rev-vdW-DF2 run on atomic O overlayer on stepped Rh(211), O areal density 5.6 atoms nm⁻² (remark: this method missed its lab check on pure metals) finished: mean E_ads per O from H2O(g) with release of H2(g), negative for exothermic adsorption = 0.26 eV